crystal  symmetry  system  method  remark  result
In2GaP3  R3  neutral Ga vacancy (site 1 of 2), 24-atom cell  r²SCAN  doubtful: the moment doesn't fit the electron count, so bands are partly filled on this k-mesh  net spin moment of the cell 1.52 μB; largest spin moment on one atom 0.252 μB
ScZrTe  P4/nmm, #129  -  r²SCAN+SOC  -  density of states within about 0.4 eV of the Fermi level 0.646 states/eV per atom
Sb4SeTe5  Imm2  (100) surface, 8.7 Å film  SCAN+rVV10  doubtful: it includes the strain energy of another functional's geometry  surface energy 0.31 J/m2
(100) BaPtNiAl$_5$ surface  Imm2, #44  film 6.2 angstroms in thickness  WC  doubtful: it includes the strain energy of another functional's geometry  surface energy 1.38 J/m2